Calculated properties

amorphous InGaZnO4 quenched at 3 K/ps, O atom (bonded to 1 Ga and 2 Zn; to 2 Ga and 2 Zn without the defect; 3.71 Å from the defect) at an O vacancy holding two H (charge +2; as one H on metal and a hydroxyl; the missing O was bonded to 2 In and 2 Zn; nearest metals In at 2.1 Å, In at 2.1 Å, Zn at 2.2 Å, Zn at 2.5 Å and Ga at 3.4 Å)
functional: LAK on r2SCAN geometries
remark: such values missed their lab check; a learned potential made the glass
¹⁷O quadrupole coupling constant (C_Q): 4.35 MHz

amorphous In-Ga-O with In:Ga = 1:2, O atom (bonded to 3 Ga; 3.32 Å from the defect) at interstitial H (charge +1; as a hydroxyl; nearest metals Ga at 2.5 Å, Ga at 2.6 Å, Ga at 2.8 Å, Ga at 2.9 Å and In at 3.1 Å)
functional: HSE06 on r2SCAN geometries
remark: such values missed their lab check; a learned potential made the glass; includes a lasting rearrangement of the glass
¹⁷O quadrupole coupling constant (C_Q): 6.32 MHz

amorphous In-Ga oxide (In:Ga = 1:5), O atom (bonded to 3 Ga; 2.46 Å from the defect) at interstitial H (charge -1; as H on metal; nearest metals Ga at 1.6 Å, Ga at 1.7 Å, Ga at 2.7 Å, Ga at 3.1 Å and Ga at 3.1 Å)
functional: HSE06 on r2SCAN geometries
remark: such values missed their lab check; a learned potential made the glass; usually not the lowest form at this charge
¹⁷O quadrupole coupling constant (C_Q): 5.11 MHz

amorphous In-Ga-O with In:Ga = 2:1, O atom (bonded to 3 In; 2.75 Å from the defect) at interstitial H (charge -1; as a hydroxyl; nearest metals Ga at 2.5 Å, In at 2.6 Å, In at 2.7 Å, Ga at 2.8 Å and In at 3.5 Å)
functional: LAK on r2SCAN geometries
remark: such values missed their lab check; a learned potential made the glass; it may ionize in a larger cell; metals trap two of the electrons, and in HSE06 such forms are almost never as stable as charge +1
¹⁷O quadrupole coupling constant (C_Q): 3.88 MHz

amorphous Ga-Zn oxide (Ga:Zn = 1:5), O atom (bonded to 1 Ga and 2 Zn; 3.81 Å from the defect) at interstitial H (charge -1; as H on metal; nearest metals Zn at 1.6 Å, Zn at 1.8 Å, Zn at 3.1 Å, Zn at 3.2 Å and Ga at 3.3 Å)
functional: HSE06 on r2SCAN geometries
remark: such values missed their lab check; a learned potential made the glass; usually not the lowest form at this charge
¹⁷O quadrupole coupling constant (C_Q): 5.06 MHz

amorphous indium gallium zinc oxide with an atomic ratio of In:Ga:Zn = 3:1:1, O atom (bonded to 3 In at 2.05 to 2.09 Å), no defects, quench #5
functional: HSE06 on r2SCAN geometries
remark: such values missed their lab check; a learned potential made the glass
¹⁷O quadrupole coupling constant (C_Q): 5.21 MHz

amorphous indium gallium zinc oxide with an atomic ratio of In:Ga:Zn = 2:3:1, O atom (bonded to 1 In and 2 Ga; to 1 In and 3 Ga without the defect; 2.90 Å from the defect) at an O vacancy (charge +2; the missing O was bonded to 2 In and 1 Ga; nearest metals In at 2.1 Å, In at 2.4 Å, Ga at 2.8 Å, Ga at 3.1 Å and Zn at 3.3 Å)
functional: r2SCAN meta-GGA
remark: such values missed their lab check; a learned potential made the glass; includes a lasting rearrangement of the glass
¹⁷O quadrupole coupling constant (C_Q): -3.36 MHz
η_Q: 0.65

amorphous indium gallium zinc oxide with an atomic ratio of In:Ga:Zn = 5:1:3, O atom (neighbours Ga at 1.83 Å (which has 4 O), In at 2.08 Å (6 O), In at 2.14 Å (5 O), In at 2.34 Å (6 O); 2.61 Å from the defect) at interstitial H (charge -1; as H on metal; nearest metals In at 2.0 Å, In at 2.0 Å, Zn at 2.6 Å, Zn at 3.0 Å and Ga at 3.2 Å)
functional: LAK on r2SCAN geometries
remark: such values missed their lab check; a learned potential made the glass; usually not the lowest form at this charge; the sign means little, as η is near 1
¹⁷O quadrupole coupling constant (C_Q): -2.76 MHz
η_Q: 0.94

amorphous indium gallium zinc oxide with an atomic ratio of In:Ga:Zn = 4:1:1, O atom (bonded to 1 In, 1 Ga and 1 Zn; 3.70 Å from the defect) at an O vacancy (charge +2; the missing O was bonded to 2 In and 1 Zn; nearest metals Zn at 1.9 Å, In at 1.9 Å, In at 2.3 Å, In at 3.1 Å and In at 3.2 Å)
functional: HSE06 on r2SCAN geometries
remark: such values missed their lab check; a learned potential made the glass
¹⁷O quadrupole coupling constant (C_Q): -3.79 MHz

amorphous In-Zn oxide (In:Zn = 2:1), O atom (of a hydroxyl; neighbours In at 2.25 Å (which has 6 O), In at 2.29 Å (6 O), In at 2.30 Å (6 O); H at 0.983 Å; 0.98 Å from the defect) at interstitial H (charge +1; as a hydroxyl; nearest metals Zn at 2.4 Å, In at 2.5 Å, In at 2.6 Å, In at 2.7 Å and Zn at 2.8 Å)
functional: r2SCAN meta-GGA
remark: such values missed their lab check; a learned potential made the glass
¹⁷O quadrupole coupling constant (C_Q): -5.15 MHz
η_Q: 0.59

amorphous In-Ga-Zn oxide (In:Ga:Zn = 2:1:3), O atom (bonded to 2 In, 1 Ga and 1 Zn at 1.98 to 2.25 Å), defect-free, quenched sample 5
functional: r2SCAN meta-GGA
remark: such values missed their lab check; a learned potential made the glass
¹⁷O quadrupole coupling constant (C_Q): -2.17 MHz
η_Q: 0.55

amorphous Ga-Zn oxide (Ga:Zn = 1:2), O atom (bonded to 1 Ga and 2 Zn; 2.52 Å from the defect) at an O vacancy (charge 0; the missing O was bonded to 4 Zn; nearest metals Zn at 1.7 Å, Zn at 1.8 Å, Zn at 2.0 Å, Zn at 3.1 Å and Zn at 3.3 Å)
functional: r2SCAN meta-GGA
remark: such values missed their lab check; a learned potential made the glass
¹⁷O quadrupole coupling constant (C_Q): 4.12 MHz
η_Q: 0.34

amorphous In-Zn-O with In:Zn = 1:1, O atom (bonded to 3 In and 1 Zn; 3.80 Å from the defect) at interstitial H (charge -1; as H on metal; nearest metals In at 1.9 Å, Zn at 2.0 Å, In at 2.2 Å, In at 3.0 Å and In at 3.4 Å)
functional: HSE06 on r2SCAN geometries
remark: such values missed their lab check; a learned potential made the glass; usually not the lowest form at this charge; includes a lasting rearrangement of the glass
¹⁷O quadrupole coupling constant (C_Q): 2.00 MHz

amorphous In-Zn-O with In:Zn = 1:3, O atom (bonded to 1 In and 3 Zn; 3.06 Å from the defect) at an O vacancy holding one H (charge -1; as H on metal; the missing O was bonded to 1 In and 3 Zn; nearest metals Zn at 1.5 Å, Zn at 1.9 Å, In at 2.2 Å, Zn at 2.7 Å and Zn at 2.9 Å)
functional: r2SCAN meta-GGA
remark: such values missed their lab check; a learned potential made the glass; it may ionize in a larger cell; metals trap two of the electrons, and in HSE06 such forms are almost never as stable as charge +1
¹⁷O quadrupole coupling constant (C_Q): -3.00 MHz
η_Q: 0.35

Ga2O3 in the amorphous phase, O atom (bonded to 3 Ga; 2.67 Å from the defect) at an O vacancy holding one H (charge +1; as H on metal; the missing O was bonded to 3 Ga; nearest metals Ga at 2.0 Å, Ga at 2.0 Å, Ga at 2.2 Å, Ga at 3.1 Å and Ga at 3.3 Å)
functional: LAK on r2SCAN geometries
remark: such values missed their lab check; a learned potential made the glass
¹⁷O quadrupole coupling constant (C_Q): 4.29 MHz

amorphous In-Ga-Zn oxide (In:Ga:Zn = 1:4:1), O atom (bonded to 2 In and 2 Ga at 1.87 to 2.33 Å), defect-free, quenched sample 5
functional: r2SCAN meta-GGA
remark: such values missed their lab check; a learned potential made the glass
¹⁷O quadrupole coupling constant (C_Q): -2.76 MHz
η_Q: 0.60

amorphous In-Zn oxide (In:Zn = 5:1), O atom (bonded to 3 In and 1 Zn at 2.12 to 2.35 Å), defect-free, quenched sample 3
functional: HSE06 on r2SCAN geometries
remark: such values missed their lab check; a learned potential made the glass
¹⁷O quadrupole coupling constant (C_Q): 3.13 MHz

amorphous In-Zn-O with In:Zn = 1:2, O atom (bonded to 2 In and 2 Zn; 3.59 Å from the defect) at an O vacancy holding one H (charge -1; as H on metal; the missing O was bonded to 2 In and 2 Zn; nearest metals In at 1.9 Å, Zn at 2.1 Å, Zn at 2.1 Å, In at 2.2 Å and Zn at 3.5 Å)
functional: LAK on r2SCAN geometries
remark: such values missed their lab check; a learned potential made the glass; it may ionize in a larger cell; metals trap two of the electrons, and in HSE06 such forms are almost never as stable as charge +1
¹⁷O quadrupole coupling constant (C_Q): 1.45 MHz

amorphous Ga-Zn-O with Ga:Zn = 5:1, O atom (bonded to 3 Ga at 1.83 to 1.88 Å), no defects, quench #7
functional: HSE06 on r2SCAN geometries
remark: such values missed their lab check; a learned potential made the glass
¹⁷O quadrupole coupling constant (C_Q): 5.98 MHz

amorphous indium gallium zinc oxide with an atomic ratio of In:Ga:Zn = 10:1:1, O atom (bonded to 4 In; 3.35 Å from the defect) at an O vacancy (charge +2; the missing O was bonded to 4 In; nearest metals In at 2.1 Å, In at 2.2 Å, In at 2.5 Å, In at 2.7 Å and In at 3.0 Å)
functional: LAK on r2SCAN geometries
remark: such values missed their lab check; a learned potential made the glass; includes a lasting rearrangement of the glass
¹⁷O quadrupole coupling constant (C_Q): 1.95 MHz

amorphous Ga-Zn-O with Ga:Zn = 2:1, O atom (of a hydroxyl; neighbours Zn at 1.98 Å (which has 4 O), Ga at 2.03 Å (5 O); H at 0.968 Å; 0.97 Å from the defect) at interstitial H (charge +1; as a hydroxyl; nearest metals Zn at 2.3 Å, Ga at 2.4 Å, Zn at 2.8 Å, Ga at 3.0 Å and Ga at 3.1 Å)
functional: LAK on r2SCAN geometries
remark: such values missed their lab check; a learned potential made the glass
¹⁷O quadrupole coupling constant (C_Q): -6.33 MHz
η_Q: 0.42

amorphous In-Ga-Zn oxide (In:Ga:Zn = 1:2:1), O atom (bonded to 1 Ga and 2 Zn; 3.50 Å from the defect) at an O vacancy holding one H (charge -1; as H on metal; the missing O was bonded to 1 In, 1 Ga and 1 Zn; nearest metals Ga at 1.8 Å, Zn at 2.1 Å, In at 2.6 Å, Zn at 3.0 Å and Ga at 3.2 Å)
functional: r2SCAN meta-GGA
remark: such values missed their lab check; a learned potential made the glass; it may ionize in a larger cell; metals trap two of the electrons, and in HSE06 such forms are almost never as stable as charge +1
¹⁷O quadrupole coupling constant (C_Q): 5.11 MHz
η_Q: 0.07

amorphous indium gallium zinc oxide with an atomic ratio of In:Ga:Zn = 3:2:1, O atom (bonded to 2 In and 1 Ga; 2.99 Å from the defect) at interstitial H (charge -1; as a hydroxyl; nearest metals Ga at 2.3 Å, In at 2.5 Å, Ga at 2.5 Å, In at 2.6 Å and In at 2.9 Å)
functional: LAK on r2SCAN geometries
remark: such values missed their lab check; a learned potential made the glass; metals trap two of the electrons, and in HSE06 such forms are almost never as stable as charge +1; includes a lasting rearrangement of the glass
¹⁷O quadrupole coupling constant (C_Q): 2.41 MHz

amorphous In-Ga-O with In:Ga = 3:1, O atom (bonded to 3 In; 2.92 Å from the defect) at an O vacancy holding one H (charge +1; as H on metal; the missing O was bonded to 3 In and 1 Ga; nearest metals In at 2.0 Å, In at 2.4 Å, Ga at 2.5 Å, In at 2.6 Å and In at 2.8 Å)
functional: r2SCAN meta-GGA
remark: such values missed their lab check; a learned potential made the glass; includes a lasting rearrangement of the glass
¹⁷O quadrupole coupling constant (C_Q): 3.43 MHz
η_Q: 0.47